Calculated properties

Task: estimate the r²SCAN result for RuMnTaZr (P4mm).
Answer: average imaginary part of the interband relative permittivity (800–2500 nm) 24

Task: estimate the r²SCAN result for Ga2Pd5Zr (I4/mmm).
Answer: average imaginary part of the interband relative permittivity (800–2500 nm) 26

Task: estimate the r²SCAN result for Rh3Ba5 (P6_3/mcm).
Answer: average imaginary part of the interband relative permittivity (800–2500 nm) 23

Task: estimate the r²SCAN result for ScLaP (P4/nmm).
Answer: average imaginary part of the interband relative permittivity (800–2500 nm) 22

Q: What does r²SCAN give for SnY6As3S2 (C2/m)?
A: The average imaginary part of the interband relative permittivity (800–2500 nm) is 8.3.

Q: What does r²SCAN give for Pd8ScSb2 (C2/m)?
A: The average imaginary part of the interband relative permittivity (800–2500 nm) is 45.

Task: estimate the r²SCAN result for SmIr2Ge2 (P4/nmm).
Answer: average imaginary part of the interband relative permittivity (800–2500 nm) 32

Task: estimate the r²SCAN result for Pt2Sr3 (R-3).
Answer: average imaginary part of the interband relative permittivity (800–2500 nm) 27

Task: estimate the r²SCAN result for Rh2Ni3 (Immm).
Answer: average imaginary part of the interband relative permittivity (800–2500 nm) 58

Task: estimate the r²SCAN result for AgPt2Pd (P4/mmm).
Answer: average imaginary part of the interband relative permittivity (800–2500 nm) 49

Q: What does r²SCAN give for Ga8Rh3Ho3 (Immm)?
A: The average imaginary part of the interband relative permittivity (800–2500 nm) is 35.

Q: What does r²SCAN give for Rh2PtTe2 (Ibam)?
A: The average imaginary part of the interband relative permittivity (800–2500 nm) is 38.

Task: estimate the r²SCAN result for Ir2RhSi2 (P-3m1).
Answer: average imaginary part of the interband relative permittivity (800–2500 nm) 18

Q: What does r²SCAN give for ScAuIn (P-62c)?
A: The average imaginary part of the interband relative permittivity (800–2500 nm) is 32.

Q: What does r²SCAN give for FeCaBN (P4/nmm)?
A: The average imaginary part of the interband relative permittivity (800–2500 nm) is 16.

Q: What does r²SCAN give for Sc8MgS4 (I4/m)?
A: The average imaginary part of the interband relative permittivity (800–2500 nm) is 31.